Simulation summary

With r²SCAN, we obtain for ZnSc2HfO6 [#148] an ε(0) of 18.

With GGA-PBEsol, we obtain for LiBeZrAu [#216] (remark: doubtful) an ε(0) of 25.